formula	case	functional	remark	result
P21/c HfO2 with 12.5% of the cations replaced by Y and 6.25% by Mo	relaxed lattice parameters and positions (zero stress), one Hf26Y4Mo2O64 SQS, no configurational averaging	DFT (LDA)	-	mean static k value at fixed strain 19.0; lowest principal static dielectric constant at constant strain 15.2; second-largest principal static permittivity at constant strain 19.9; largest principal static dielectric constant at fixed strain 22.0
(Sr, Hf) co-substituted perovskite BaTiO3 (4 Sr on Ba sites and 4 Hf on Ti sites per 8 formula units)	constant-strain, single-domain values at 0 K for one stress-free quasirandom P1 structure, pseudocubic axes ordered a ≤ b ≤ c	DFT-PBEsol	the same calculation in r2SCAN+rVV10 missed its lab check; the cell is polar, so this may be a frozen ferroelectric's response	average static dielectric constant 61.9; zero-frequency relative permittivity along a 58.6; total (electronic + ionic) dielectric constant along b 68.8; zero-frequency relative permittivity for E ∥ c 58.4
tetragonal HfO2 in P42/nmc with Mg at 3.12% of the cation sites, compensating O vacancies at 1.56% and non-compensating O vacancies at 3.12% of the O sites	relaxed lattice parameters and positions (zero stress), one Hf31MgO61 SQS, no configurational averaging	DFT-PBEsol	the same calculation in r2SCAN+rVV10 missed its lab check; the tetragonal cell is distorted, and is tetragonal only on average; the cell is held, and may deform if free; linear only in small fields; functionals disagree widely; the atoms moved further after the cell was relaxed, which leaves some stress	mean static k value at fixed strain 33.7; lowest principal static dielectric constant at constant strain 20.2; second-largest principal static permittivity at constant strain 33.1; largest principal static dielectric constant at fixed strain 47.9
o-HfO2 (Pca2_1) anion-doped with S on 3.12% of the anion sublattice	Hf32O62S2 cell at its equilibrium lattice parameters	DFT-HSE06	-	mean static k value at fixed strain 21.7; low-frequency dielectric constant along [100], the long axis, at constant strain 19.5; clamped static relative permittivity along b 23.1; low-frequency dielectric constant along [001], the polar axis, at constant strain 22.6
La/V co-doped tetragonal HfO2 (P42/nmc) with 6.25% La and 6.25% V on the cation sites	relaxed lattice parameters and positions (zero stress), one Hf28La2V2O64 SQS, no configurational averaging	r2SCAN+rVV10	this method missed its lab check; the tetragonal cell is distorted, and is tetragonal only on average; the cell is held, and may deform if free; linear only in small fields	mean static k value at fixed strain 37.9; lowest principal static dielectric constant at constant strain 22.5; second-largest principal static permittivity at constant strain 42.4; largest principal static dielectric constant at fixed strain 48.7
perovskite BaZrO3 with 1 In for Zr and 1 F for O in 8 formula units	lowest arrangement found, stress-free, space group Pm, pseudocubic axes a ≤ b ≤ c, single domain at 0 K and fixed strain	DFT (LDA)	the same calculation in r2SCAN+rVV10 missed its lab check; the cell is polar, so this may be a frozen ferroelectric's response	average static dielectric constant 40.6; zero-frequency relative permittivity along a 39.1; total (electronic + ionic) dielectric constant along b 45.9; zero-frequency relative permittivity for E ∥ c 37.0
tetragonal (P42/nmc) ZrO2 with Ge on 6.25% of the cation sites and Ce on 6.25% of the cation sites	stress-free, one quasi-random Zr28Ge2Ce2O64 cell	DFT-PBEsol	the same calculation in r2SCAN+rVV10 missed its lab check	mean static k value at fixed strain 33.5; lowest principal static dielectric constant at constant strain 31.3; second-largest principal static permittivity at constant strain 31.5; largest principal static dielectric constant at fixed strain 37.7
perovskite BaZrO3 with 2 Al for Zr and 1 O vacancy in 8 formula units	lowest arrangement found, stress-free, space group Amm2, pseudocubic axes a ≤ b ≤ c, single domain at 0 K and fixed strain	DFT-PBEsol	the same calculation in r2SCAN+rVV10 missed its lab check	average static dielectric constant 42.7; zero-frequency relative permittivity along a 37.3; total (electronic + ionic) dielectric constant along b 37.3; zero-frequency relative permittivity for E ∥ c 53.5
anatase TiO2:Sc,Sb (1 Sc and 1 Sb at Ti sites, 16-formula-unit cell)	most stable ordering found, relaxed to zero stress, space group Pm, a ≤ b in the parent anatase cell, single domain at 0 K, clamped lattice	DFT (LDA)	the same calculation in r2SCAN+rVV10 missed its lab check	average static dielectric constant 42.6; zero-frequency relative permittivity along a 55.4; total (electronic + ionic) dielectric constant along b 48.5; zero-frequency relative permittivity for E ∥ c 24.0
vacancy-compensated Y-doped Hf0.75Zr0.25O2 (monoclinic, P21/c) with 12.5% Y on cation sites and 3.12% vacancies on O sites	relaxed lattice parameters and positions (zero stress), one Hf21Zr7Y4O62 SQS, no configurational averaging	DFT (LDA)	-	mean static k value at fixed strain 17.6; lowest principal static dielectric constant at constant strain 15.2; second-largest principal static permittivity at constant strain 18.0; largest principal static dielectric constant at fixed strain 19.6
tetragonal P42/nmc ZrO2:Al (12.5% of cation sites) with compensating vacancies on 3.12% of O sites, the dopants clustered on adjacent sites	Zr28Al4O62 cell at its equilibrium lattice parameters	DFT-HSE06	the same calculation in r2SCAN+rVV10 missed its lab check; the tetragonal cell is distorted, and is tetragonal only on average	mean static k value at fixed strain 31.5; lowest principal static dielectric constant at constant strain 20.1; second-largest principal static permittivity at constant strain 32.9; largest principal static dielectric constant at fixed strain 41.4
Mg/Mo co-doped tetragonal HfO2 (P42/nmc) with 3.12% Mg and 3.12% Mo on the cation sites	relaxed lattice parameters and positions (zero stress), one Hf30MgMoO64 SQS, no configurational averaging	r2SCAN+rVV10	this method missed its lab check; the cell is held, and may deform if free	mean static k value at fixed strain 54.8; lowest principal static dielectric constant at constant strain 18.5; second-largest principal static permittivity at constant strain 60.0; largest principal static dielectric constant at fixed strain 85.7
carbon-doped ZrO2, monoclinic P21/c polymorph, 3.12% anion-site substitution, 3.12% of O sites vacant as compensation	Zr32C2O60 cell at its equilibrium lattice parameters	DFT-HSE06	-	mean static k value at fixed strain 19.3; lowest principal static dielectric constant at constant strain 17.4; second-largest principal static permittivity at constant strain 20.2; largest principal static dielectric constant at fixed strain 20.4
B1 MgO in which 2 Mg atoms are replaced by Sc and 2 more by Li, in 16 formula units	lowest-energy configuration found, zero stress, SG C2/m, pseudocubic a ≤ b ≤ c, single-domain, 0 K, strain held fixed	r2SCAN+rVV10 with PBEsol's Born charges and ε∞	this method missed its lab check; r2SCAN+rVV10 misses the rise in permittivity seen in real (Be,Mg)O films	average static dielectric constant 11.7; zero-frequency relative permittivity along a 11.3; total (electronic + ionic) dielectric constant along b 12.0; zero-frequency relative permittivity for E ∥ c 12.0
Pca2₁ Hf0.5Zr0.5O2 with 6.25% Y on cation sites and 3.12% H on anion sites	relaxed lattice parameters and positions (zero stress), one Hf15Zr15Y2O62H2 SQS, no configurational averaging	r2SCAN+rVV10	-	mean static k value at fixed strain 22.7; low-frequency dielectric constant along [100], the long axis, at constant strain 19.6; clamped static relative permittivity along b 23.9; low-frequency dielectric constant along [001], the polar axis, at constant strain 24.5
charge-compensated Lu-doped tetragonal HfO2 (P42/nmc) with Lu on 6.25% of cation sites and vacancies on 1.56% of O sites	Hf30Lu2O63 SQS supercell, one configuration, matched to the polar phase's (111) plane at +2% biaxial strain, own lowest-energy orientation	DFT-r2SCAN	the same calculation in r2SCAN+rVV10 missed its lab check; the tetragonal cell is distorted, and is tetragonal only on average	mean static k value at fixed strain 29.0; clamped out-of-plane static dielectric constant, with the fourfold axis tilted about 55° from the normal 25.2; lowest principal static dielectric constant at constant strain 19.4; second-largest principal static permittivity at constant strain 30.3; largest principal static dielectric constant at fixed strain 37.4
Sr-alloyed rock-salt CaO containing 2 Sr in place of Ca per 16 formula units	one quasi-random cell, stress-free, space group Fmmm, pseudocubic axes a ≤ b ≤ c, single domain at 0 K and fixed strain	r2SCAN+rVV10 with PBEsol's Born charges and ε∞	this method missed its lab check	average static dielectric constant 15.3; zero-frequency relative permittivity along a 15.2; total (electronic + ionic) dielectric constant along b 15.2; zero-frequency relative permittivity for E ∥ c 15.4
polar orthorhombic HfO2 (space group 29) with cation-site Ho at 18.8% and compensating O vacancies on 4.69% of the O sublattice	relaxed lattice parameters and positions (zero stress), one Hf26Ho6O61 SQS, no configurational averaging	DFT-HSE06	the polar phase is strongly distorted	mean static k value at fixed strain 24.1; low-frequency dielectric constant along [100], the long axis, at constant strain 20.3; clamped static relative permittivity along b 23.4; low-frequency dielectric constant along [001], the polar axis, at constant strain 28.7
HfO2 (tetragonal, P42/nmc) with 3.12% of the anions replaced by Se	Hf32O62Se2 cell at its equilibrium lattice parameters	DFT (LDA)	the same calculation in r2SCAN+rVV10 missed its lab check; the tetragonal cell is distorted, and is tetragonal only on average	mean static k value at fixed strain 31.9; lowest principal static dielectric constant at constant strain 20.3; second-largest principal static permittivity at constant strain 36.5; largest principal static dielectric constant at fixed strain 38.9
t-phase Hf0.5Zr0.5O2 (P42/nmc) doped with 6.25% Al (cation-site basis) and 3.12% H (anion-site basis)	relaxed lattice parameters and positions (zero stress), one Hf15Zr15Al2O62H2 SQS, no configurational averaging	r2SCAN+rVV10	this method missed its lab check; the tetragonal cell is distorted, and is tetragonal only on average; the cell is held, and may deform if free; linear only in small fields; functionals disagree widely	mean static k value at fixed strain 42.9; lowest principal static dielectric constant at constant strain 17.7; second-largest principal static permittivity at constant strain 33.3; largest principal static dielectric constant at fixed strain 77.8
polar orthorhombic Hf0.25Zr0.75O2 (space group 29) with cation-site Al at 6.25% and compensating O vacancies on 1.56% of the O sublattice	relaxed lattice parameters and positions (zero stress), one Zr23Hf7Al2O63 SQS, no configurational averaging	DFT-HSE06	-	mean static k value at fixed strain 26.6; low-frequency dielectric constant along [100], the long axis, at constant strain 20.2; clamped static relative permittivity along b 27.1; low-frequency dielectric constant along [001], the polar axis, at constant strain 32.6
tetragonal (P42/nmc) HfO2 with La on 12.5% of the cation sites and Mo on 6.25% of the cation sites	stress-free, one quasi-random Hf26La4Mo2O64 cell	DFT (LDA)	the same calculation in r2SCAN+rVV10 missed its lab check; the tetragonal cell is distorted, and is tetragonal only on average	mean static k value at fixed strain 35.1; lowest principal static dielectric constant at constant strain 24.6; second-largest principal static permittivity at constant strain 33.7; largest principal static dielectric constant at fixed strain 47.0
nitrogen-doped Hf0.5Zr0.5O2, monoclinic P21/c polymorph, 3.12% anion-site substitution, 1.56% of O sites vacant as compensation	Hf16Zr16O61N2 SQS supercell, one configuration, matched to the polar phase's (001) plane at -2% biaxial strain, own lowest-energy orientation	DFT-r2SCAN	not checked against measurements	mean static k value at fixed strain 17.9; clamped static out-of-plane κ for the long axis along the film normal and the 2-fold axis in the film plane 15.8; average ion-clamped dielectric constant ε∞ 4.81; lowest principal static dielectric constant at constant strain 15.4; second-largest principal static permittivity at constant strain 19.0; largest principal static dielectric constant at fixed strain 19.4
Ca/Ta co-doped tetragonal Hf0.5Zr0.5O2 (P42/nmc) with 6.25% Ca and 12.5% Ta on the cation sites	relaxed lattice parameters and positions (zero stress), one Hf13Zr13Ta4Ca2O64 SQS, no configurational averaging	DFT-r2SCAN	the same calculation in r2SCAN+rVV10 missed its lab check; the tetragonal cell is distorted, and is tetragonal only on average; linear only in small fields	mean static k value at fixed strain 35.1; lowest principal static dielectric constant at constant strain 18.4; second-largest principal static permittivity at constant strain 38.5; largest principal static dielectric constant at fixed strain 48.4
Sr-doped m-Hf0.5Zr0.5O2 (space group P21/c), 3.12 cat.% Sr, with 1.56% compensating and 1.56% uncompensated vacancies on the O sites	relaxed lattice parameters and positions (zero stress), one Zr16Hf15SrO62 SQS, no configurational averaging	DFT (LDA)	not checked against measurements	mean static k value at fixed strain 18.7; average ion-clamped dielectric constant ε∞ 5.40; lowest principal static dielectric constant at constant strain 15.2; second-largest principal static permittivity at constant strain 19.6; largest principal static dielectric constant at fixed strain 21.4
rutile TiO2 supercell of 12 formula units with 3 Ti replaced by B and another 1 B added interstitially	lowest-energy ordering found, stress-free lattice, symmetry P1, ideal rutile axes chosen so that a ≤ b, single domain, mechanically clamped response at 0 K	DFT-PBEsol	the same calculation in r2SCAN+rVV10 missed its lab check; the rutile cell is partly reconstructed; the rutile cell can't hold a distortion that may lower it; the cell is polar, so this may be a frozen ferroelectric's response; undoped rutile TiO2 comes out much too soft	average static dielectric constant 46.3; zero-frequency relative permittivity along a 54.5; total (electronic + ionic) dielectric constant along b 44.6; zero-frequency relative permittivity for E ∥ c 39.7
o-Hf0.5Zr0.5O2 (Pca2_1) anion-doped with Se on 6.25% of the anion sublattice	relaxed lattice parameters and positions (zero stress), one Hf16Zr16O60Se4 SQS, no configurational averaging	DFT-HSE06	-	mean static k value at fixed strain 26.7; low-frequency dielectric constant along [100], the long axis, at constant strain 23.2; clamped static relative permittivity along b 26.4; low-frequency dielectric constant along [001], the polar axis, at constant strain 30.5
vacancy-compensated Eu-doped ZrO2 (monoclinic, P21/c) with 12.5% Eu on cation sites and 3.12% vacancies on O sites	relaxed lattice parameters and positions (zero stress), one Zr28Eu4O62 SQS, no configurational averaging	DFT-r2SCAN	-	mean static k value at fixed strain 20.2; lowest principal static dielectric constant at constant strain 17.3; second-largest principal static permittivity at constant strain 20.9; largest principal static dielectric constant at fixed strain 22.5
perovskite PbTiO3:Zr (1 Zr_Ti per 8 f.u.)	unstressed P4mm cell, pseudocubic setting a ≤ b ≤ c, monodomain, constant strain, 0 K	r2SCAN+rVV10 with PBEsol's Born charges and ε∞	this method missed its lab check; functionals give different forms of the perovskite cell; the cell is polar, so this may be a frozen ferroelectric's response	average static dielectric constant 89.3; zero-frequency relative permittivity along a 122; total (electronic + ionic) dielectric constant along b 122; zero-frequency relative permittivity for E ∥ c 24.1
perovskite BaZrO3:N,F (1 N_O + 1 F_O per 8 f.u.)	lowest-energy configuration found, zero stress, Pmm2, pseudocubic axes a ≤ b ≤ c, single domain at 0 K, clamped strain	DFT (LDA)	the same calculation in r2SCAN+rVV10 missed its lab check; its symmetry isn't settled	average static dielectric constant 45.3; zero-frequency relative permittivity along a 45.4; total (electronic + ionic) dielectric constant along b 42.1; zero-frequency relative permittivity for E ∥ c 48.4
tetragonal (P42/nmc) Hf0.25Zr0.75O2 with Ca on 6.25% of the cation sites and compensating vacancies on 3.12% of the O sites	stress-free, one quasi-random Zr23Hf7Ca2O62 cell	DFT-r2SCAN	the same calculation in r2SCAN+rVV10 missed its lab check; the tetragonal cell is distorted, and is tetragonal only on average	mean static k value at fixed strain 34.0; lowest principal static dielectric constant at constant strain 27.1; second-largest principal static permittivity at constant strain 30.9; largest principal static dielectric constant at fixed strain 44.0
P21/c Hf0.5Zr0.5O2 with 6.25% of the cations replaced by Mg and 12.5% by Nb	relaxed lattice parameters and positions (zero stress), one Hf13Zr13Nb4Mg2O64 SQS, no configurational averaging	DFT-r2SCAN	-	mean static k value at fixed strain 20.2; lowest principal static dielectric constant at constant strain 16.6; second-largest principal static permittivity at constant strain 20.9; largest principal static dielectric constant at fixed strain 23.1